Computed values

| Crystal | Space group | System | Functional | Refractive index n at 193 nm from the HSE06 band structure | Birefringence Δn (λ = 193 nm, HSE06 bands) |
|---|---|---|---|---|---|
| CsSi8H | P21/m | wavelength: 193 | hybrid DFT (HSE06) | 1.26 | 0.181 |
| Bi5GaF6 | R32 | wavelength: 193 | hybrid DFT (HSE06) | 1.13 | 0.099 |
| AgScO2 | P6_3/mmc | wavelength: 193 | hybrid DFT (HSE06) | 1.87 | 0.272 |
| yttrium chromate(V) (YCrO4) | I4_1/a | wavelength: 193 | hybrid DFT (HSE06) | 2.24 | 0.429 |
| Pb3Lu2O6 | R-3c | wavelength: 193 | hybrid DFT (HSE06) | 2.40 | 0.186 |
| sodium metatantalate (NaTaO3) | R-3c | wavelength: 193 | hybrid DFT (HSE06) | 2.34 | 0.073 |
| CuAlGeSiAs4 | I-4 | wavelength: 193 | hybrid DFT (HSE06) | 1.78 | 0.035 |
| CrUTiO6 | P312 | wavelength: 193 | hybrid DFT (HSE06) | 2.31 | 0.031 |
| double perovskite bismuth iron chromium oxide | - | wavelength: 193 | hybrid DFT (HSE06) | 2.73 | 0.021 |
| rock-salt MgS | Fm-3m | wavelength: 193 | hybrid DFT (HSE06) | 3.66 | 0.000 |
| Mn3NbO8 | P2 | wavelength: 193 | hybrid DFT (HSE06) | 2.10 | 0.294 |
| FeCrWO6 | P312 | wavelength: 193 | hybrid DFT (HSE06) | 2.06 | 0.105 |
| PbFCl-type zirconium oxide sulfide | - | wavelength: 193 | hybrid DFT (HSE06) | 2.67 | 0.133 |